Simulation summary

Compound & Symmetry & Method & Remark & Energy of mixing from Ta3Pd2 and V3Pd2 in the I4/mmm structure [meV/atom] \\
\hline
TaV5Pd4 & Cmmm & rev-vdW-DF2 & doubtful: it includes the strain energy of another functional's geometry & 51.66 \\